Computed values

- parallel bilayer of CdI2-type ZnBr2 on GaSe with its upper layer shifted 5/12 of the cell's long diagonal from AbbA AbC stacking, sites lettered from the bottom, anions in capitals, strained to a common lattice, AbbA BcA is at 1/3: r2SCAN+rVV10 (remark: not checked against measurements) E − E(AbbA BcA) 6.73 meV per unit cell, interlayer distance between facing atomic planes 3.375 Å, potential step (top vacuum minus bottom vacuum) 66.7 mV